First-principles data

At the r2SCAN level, SrMg2H6 (P4/mmm) shows an energy required to liberate one H2 molecule of 0.78 eV per molecule and a first-stage gravimetric H2 release capacity of 1.42 %.
At the r²SCANh level, MgBe2H6 (C2/c) (remark: the crystal is unstable) shows an energy required to liberate one H2 molecule of 0.21 eV per molecule.